crystal & symmetry & theory & ΔE$_{f}$ [eV/atom] \\
\hline
Mg$_{2}$Al$_{2}$O$_{5}$ (magnesium aluminum oxide) & P6$_{3}$/mmc & MACE-MPA-0 (machine-learned potential) & -2.91 \\
intermetallic ScPd$_{2}$Cd & Fm$\bar{3}$m & revTPSS & -0.71 \\
Ta$_{2}$HfGe$_{3}$C$_{6}$ & P3m1 & MACE-MPA-0 (machine-learned potential) & 0.18 \\
MgSc$_{2}$TiO (magnesium scandium titanium oxide) & P4/mmm & mBEEF & -1.18 \\